PBE0-D3(BJ)//ωB97X-D3(BJ) gives the gas-phase dissociative ionization e⁻ + MgCp(iPr) → MgCp + iPr⁺ + 2 e⁻ (remark: not checked against measurements) a thermochemical threshold energy at 0 K of 9.39 eV.
DFT-HSE06 predicts that a Pt interstitial defect in B4C in Cm, No. 8 (chemical potentials referenced to the elemental phases) (remark: a lower state may be missing; a hybrid suits this metal reservoir poorly; not checked against measurements) has a formation energy with Fermi level in mid gap of 6.40 eV, a most stable charge with Fermi level in mid gap of 0.00 e, a formation energy with Fermi level at valence band top (charge +2) of 5.10 eV, a formation energy with Fermi level at valence band top (charge +1) of 5.52 eV, a formation energy with Fermi level at valence band top (charge 0) of 6.40 eV and a formation energy with Fermi level at valence band top (charge -2) of 12.57 eV.